TASK predicts that L12 ZrRh$_3$ (Pm$\bar{3}$m) (remark: not checked against measurements) has a product ρλ of resistivity and mean free path (constant mean free path) of 7.25 ×10⁻¹⁶ Ω m².
GGA-PBEsol predicts that CaGe (Cmcm) (after r2SCAN structural relaxation, unit cell with c < a < b) has a product ρλ of resistivity and mean free path (constant mean free path, along a) of 28.3 ×10⁻¹⁶ Ω m², a product ρλ of resistivity and mean free path (constant mean free path, along b) of 44.6 ×10⁻¹⁶ Ω m², a product ρλ of resistivity and mean free path (constant mean free path, along c) of 16.8 ×10⁻¹⁶ Ω m² and a product ρλ of resistivity and mean free path (constant mean free path, from the conductivity's mean over directions) of 25.6 ×10⁻¹⁶ Ω m².
HSE06 predicts that LuSi (Cmcm) (r2SCAN structure, axes c < a < b) has a product ρλ of resistivity and mean free path (constant mean free path, along a) of 46.2 ×10⁻¹⁶ Ω m², a product ρλ of resistivity and mean free path (constant mean free path, along b) of 31.7 ×10⁻¹⁶ Ω m², a product ρλ of resistivity and mean free path (constant mean free path, along c) of 7.47 ×10⁻¹⁶ Ω m² and a product ρλ of resistivity and mean free path (constant mean free path, from the conductivity's mean over directions) of 16.0 ×10⁻¹⁶ Ω m².
r2SCAN with spin–orbit coupling gives SrNi$_2$Sb$_2$ (I4/mmm) (r2SCAN-relaxed structure) a product ρλ of resistivity and mean free path (constant mean free path, along a) of 15.6 ×10⁻¹⁶ Ω m², a product ρλ of resistivity and mean free path (constant mean free path, along c) of 12.9 ×10⁻¹⁶ Ω m² and a product ρλ of resistivity and mean free path (constant mean free path, from the conductivity's mean over directions) of 14.6 ×10⁻¹⁶ Ω m².
r2SCAN with spin–orbit coupling predicts that ZrBi (Cmcm) (r2SCAN-optimized geometry with lattice parameters a < b < c) has a product ρλ of resistivity and mean free path (constant mean free path, along a) of 29.6 ×10⁻¹⁶ Ω m², a product ρλ of resistivity and mean free path (constant mean free path, along b) of 46.0 ×10⁻¹⁶ Ω m², a product ρλ of resistivity and mean free path (constant mean free path, along c) of 41.7 ×10⁻¹⁶ Ω m² and a product ρλ of resistivity and mean free path (constant mean free path, from the conductivity's mean over directions) of 37.8 ×10⁻¹⁶ Ω m².
r2SCAN with spin–orbit coupling gives SrHg$_2$In$_2$ (I4/mmm) (r2SCAN-relaxed structure) a product ρλ of resistivity and mean free path (constant mean free path, along a) of 13.8 ×10⁻¹⁶ Ω m², a product ρλ of resistivity and mean free path (constant mean free path, along c) of 24.6 ×10⁻¹⁶ Ω m² and a product ρλ of resistivity and mean free path (constant mean free path, from the conductivity's mean over directions) of 16.2 ×10⁻¹⁶ Ω m².
r²SCAN predicts that LaIrSi (P2$_1$3) (r2SCAN-relaxed structure) has a product ρλ of resistivity and mean free path (constant mean free path) of 33.7 ×10⁻¹⁶ Ω m².
r²SCAN gives Ba$_7$Al$_{13}$ (P$\bar{3}$m1) (r2SCAN-relaxed structure) a product ρλ of resistivity and mean free path (constant mean free path, along a) of 25.0 ×10⁻¹⁶ Ω m², a product ρλ of resistivity and mean free path (constant mean free path, along c) of 80.0 ×10⁻¹⁶ Ω m² and a product ρλ of resistivity and mean free path (constant mean free path, from the conductivity's mean over directions) of 32.4 ×10⁻¹⁶ Ω m².
r²SCAN predicts that Sc$_5$Pt$_9$Si$_7$ (P$\bar{6}$) (r2SCAN-relaxed structure) has a product ρλ of resistivity and mean free path (constant mean free path, along a) of 101 ×10⁻¹⁶ Ω m², a product ρλ of resistivity and mean free path (constant mean free path, along c) of 42.5 ×10⁻¹⁶ Ω m² and a product ρλ of resistivity and mean free path (constant mean free path, from the conductivity's mean over directions) of 69.4 ×10⁻¹⁶ Ω m².
LAK predicts that Lu8Te (P-62m) (r2SCAN structure) has a product ρλ of resistivity and mean free path (constant mean free path, along a) of 49.8 ×10⁻¹⁶ Ω m², a product ρλ of resistivity and mean free path (constant mean free path, along c) of 10.6 ×10⁻¹⁶ Ω m² and a product ρλ of resistivity and mean free path (constant mean free path, from the conductivity's mean over directions) of 22.4 ×10⁻¹⁶ Ω m².
r2SCAN with spin–orbit coupling gives Chevrel-phase lanthanum molybdenum sulfide (r2SCAN-relaxed structure) a product ρλ of resistivity and mean free path (constant mean free path, along a) of 89.2 ×10⁻¹⁶ Ω m², a product ρλ of resistivity and mean free path (constant mean free path, along c) of 26.6 ×10⁻¹⁶ Ω m² and a product ρλ of resistivity and mean free path (constant mean free path, from the conductivity's mean over directions) of 49.9 ×10⁻¹⁶ Ω m².
r²SCAN gives D022 Al3Ti (I4/mmm) (r2SCAN structure) a product ρλ of resistivity and mean free path (constant mean free path, along a) of 14.0 ×10⁻¹⁶ Ω m², a product ρλ of resistivity and mean free path (constant mean free path, along c) of 15.1 ×10⁻¹⁶ Ω m² and a product ρλ of resistivity and mean free path (constant mean free path, from the conductivity's mean over directions) of 14.3 ×10⁻¹⁶ Ω m².
HSE06 predicts that LiAg$_2$Al (Fm$\bar{3}$m) (r2SCAN-relaxed structure) has a product ρλ of resistivity and mean free path (constant mean free path) of 8.73 ×10⁻¹⁶ Ω m².
LAK predicts that YRhB$_4$ (Pbam) (after r2SCAN structural relaxation, unit cell with c < a < b) has a product ρλ of resistivity and mean free path (constant mean free path, along a) of 23.5 ×10⁻¹⁶ Ω m², a product ρλ of resistivity and mean free path (constant mean free path, along b) of 20.6 ×10⁻¹⁶ Ω m², a product ρλ of resistivity and mean free path (constant mean free path, along c) of 37.7 ×10⁻¹⁶ Ω m² and a product ρλ of resistivity and mean free path (constant mean free path, from the conductivity's mean over directions) of 25.5 ×10⁻¹⁶ Ω m².
HSE06 gives Nb$_3$Se$_4$ (P6$_3$/m) (r2SCAN-relaxed structure) a product ρλ of resistivity and mean free path (constant mean free path, along a) of 508 ×10⁻¹⁶ Ω m², a product ρλ of resistivity and mean free path (constant mean free path, along c) of 19.1 ×10⁻¹⁶ Ω m² and a product ρλ of resistivity and mean free path (constant mean free path, from the conductivity's mean over directions) of 53.3 ×10⁻¹⁶ Ω m².
r2SCAN with spin–orbit coupling predicts that cubic Laves phase Al2Lu (Fd-3m) (r2SCAN structure) has a product ρλ of resistivity and mean free path (constant mean free path) of 14.3 ×10⁻¹⁶ Ω m².
GGA-PBEsol gives AuCd-type MoIr (remark: not checked against measurements) a product ρλ of resistivity and mean free path (constant mean free path, along a) of 6.23 ×10⁻¹⁶ Ω m², a product ρλ of resistivity and mean free path (constant mean free path, along b) of 6.08 ×10⁻¹⁶ Ω m², a product ρλ of resistivity and mean free path (constant mean free path, along c) of 8.26 ×10⁻¹⁶ Ω m² and a product ρλ of resistivity and mean free path (constant mean free path, averaged over directions) of 6.73 ×10⁻¹⁶ Ω m².
r2SCAN with spin–orbit coupling predicts that Nb3S4 (P63/m) (r2SCAN structure) has a product ρλ of resistivity and mean free path (constant mean free path, along a) of 106 ×10⁻¹⁶ Ω m², a product ρλ of resistivity and mean free path (constant mean free path, along c) of 18.5 ×10⁻¹⁶ Ω m² and a product ρλ of resistivity and mean free path (constant mean free path, from the conductivity's mean over directions) of 41.2 ×10⁻¹⁶ Ω m².
LAK predicts that W$_2$N (ditungsten nitride) (I4$_1$/amd) (remark: not checked against measurements; the lattice has imaginary phonons at 295 K in one or more functionals) has a product ρλ of resistivity and mean free path (constant mean free path, along a) of 8.28 ×10⁻¹⁶ Ω m², a product ρλ of resistivity and mean free path (constant mean free path, along c) of 10.7 ×10⁻¹⁶ Ω m² and a product ρλ of resistivity and mean free path (constant mean free path, averaged over directions) of 8.94 ×10⁻¹⁶ Ω m².
r2SCAN with spin–orbit coupling gives Ti$_3$Pt$_5$ (Ibam) (crystal structure from r2SCAN, cell edges a, c, b in order of increasing length) a product ρλ of resistivity and mean free path (constant mean free path, along a) of 18.5 ×10⁻¹⁶ Ω m², a product ρλ of resistivity and mean free path (constant mean free path, along b) of 34.1 ×10⁻¹⁶ Ω m², a product ρλ of resistivity and mean free path (constant mean free path, along c) of 25.7 ×10⁻¹⁶ Ω m² and a product ρλ of resistivity and mean free path (constant mean free path, from the conductivity's mean over directions) of 24.5 ×10⁻¹⁶ Ω m².
r2SCAN with spin–orbit coupling gives Nb$_3$Al$_2$N (P4$_1$32) (r2SCAN-relaxed structure) a product ρλ of resistivity and mean free path (constant mean free path) of 38.1 ×10⁻¹⁶ Ω m².
r²SCAN gives Pd$_7$Se$_2$ (P2$_1$/c) (r2SCAN-relaxed structure, b < a < c) a product ρλ of resistivity and mean free path (constant mean free path, from the conductivity's mean over directions) of 24.7 ×10⁻¹⁶ Ω m².
GGA-PBEsol gives Ca$_7$Tl$_3$N$_2$ (Cmmm) (after r2SCAN structural relaxation, unit cell with c < a < b) a product ρλ of resistivity and mean free path (constant mean free path, along a) of 25.9 ×10⁻¹⁶ Ω m², a product ρλ of resistivity and mean free path (constant mean free path, along b) of 54.9 ×10⁻¹⁶ Ω m², a product ρλ of resistivity and mean free path (constant mean free path, along c) of 13.8 ×10⁻¹⁶ Ω m² and a product ρλ of resistivity and mean free path (constant mean free path, from the conductivity's mean over directions) of 23.2 ×10⁻¹⁶ Ω m².
r2SCAN with spin–orbit coupling predicts that Lu3Ir (Pnma) (r2SCAN structure, axes c < a < b) has a product ρλ of resistivity and mean free path (constant mean free path, along a) of 44.0 ×10⁻¹⁶ Ω m², a product ρλ of resistivity and mean free path (constant mean free path, along b) of 37.0 ×10⁻¹⁶ Ω m², a product ρλ of resistivity and mean free path (constant mean free path, along c) of 38.2 ×10⁻¹⁶ Ω m² and a product ρλ of resistivity and mean free path (constant mean free path, from the conductivity's mean over directions) of 39.5 ×10⁻¹⁶ Ω m².
HSE06 gives Sr$_3$Al$_2$Sn$_2$ (Immm) (r2SCAN-optimized geometry with lattice parameters a < b < c) a product ρλ of resistivity and mean free path (constant mean free path, along a) of 30.0 ×10⁻¹⁶ Ω m², a product ρλ of resistivity and mean free path (constant mean free path, along b) of 36.0 ×10⁻¹⁶ Ω m², a product ρλ of resistivity and mean free path (constant mean free path, along c) of 281 ×10⁻¹⁶ Ω m² and a product ρλ of resistivity and mean free path (constant mean free path, from the conductivity's mean over directions) of 46.4 ×10⁻¹⁶ Ω m².
r2SCAN with spin–orbit coupling gives Li2AuGa (F-43m) (remark: not checked against measurements) a product ρλ of resistivity and mean free path (constant mean free path) of 9.14 ×10⁻¹⁶ Ω m².
RPBE gives ScCu$_2$Si$_2$ (I4/mmm) (remark: not checked against measurements) a product ρλ of resistivity and mean free path (constant mean free path, along a) of 18.8 ×10⁻¹⁶ Ω m², a product ρλ of resistivity and mean free path (constant mean free path, along c) of 19.1 ×10⁻¹⁶ Ω m² and a product ρλ of resistivity and mean free path (constant mean free path, averaged over directions) of 18.9 ×10⁻¹⁶ Ω m².
r2SCAN with spin–orbit coupling gives Sc$_2$Pt$_3$Si$_2$ (Pbam) (after r2SCAN structural relaxation, unit cell with c < a < b) a product ρλ of resistivity and mean free path (constant mean free path, along a) of 125 ×10⁻¹⁶ Ω m², a product ρλ of resistivity and mean free path (constant mean free path, along b) of 50.5 ×10⁻¹⁶ Ω m², a product ρλ of resistivity and mean free path (constant mean free path, along c) of 35.2 ×10⁻¹⁶ Ω m² and a product ρλ of resistivity and mean free path (constant mean free path, from the conductivity's mean over directions) of 53.4 ×10⁻¹⁶ Ω m².
HSE06 gives LaPd2Si2 (I4/mmm) (remark: not checked against measurements) a product ρλ of resistivity and mean free path (constant mean free path, along a) of 15.6 ×10⁻¹⁶ Ω m², a product ρλ of resistivity and mean free path (constant mean free path, along c) of 8.55 ×10⁻¹⁶ Ω m² and a product ρλ of resistivity and mean free path (constant mean free path, averaged over directions) of 12.3 ×10⁻¹⁶ Ω m².
GGA-PBEsol gives MgGa (I41/a) (r2SCAN structure) a product ρλ of resistivity and mean free path (constant mean free path, along a) of 13.4 ×10⁻¹⁶ Ω m², a product ρλ of resistivity and mean free path (constant mean free path, along c) of 22.4 ×10⁻¹⁶ Ω m² and a product ρλ of resistivity and mean free path (constant mean free path, from the conductivity's mean over directions) of 15.4 ×10⁻¹⁶ Ω m².
r²SCAN gives YPtIn (P$\bar{6}$2m) (r2SCAN-relaxed structure) a product ρλ of resistivity and mean free path (constant mean free path, along a) of 21.2 ×10⁻¹⁶ Ω m², a product ρλ of resistivity and mean free path (constant mean free path, along c) of 9.58 ×10⁻¹⁶ Ω m² and a product ρλ of resistivity and mean free path (constant mean free path, from the conductivity's mean over directions) of 15.1 ×10⁻¹⁶ Ω m².
GGA-PBEsol gives Lu$_4$PdGa$_{12}$ (Im$\bar{3}$m) (r2SCAN-relaxed structure) a product ρλ of resistivity and mean free path (constant mean free path) of 29.3 ×10⁻¹⁶ Ω m².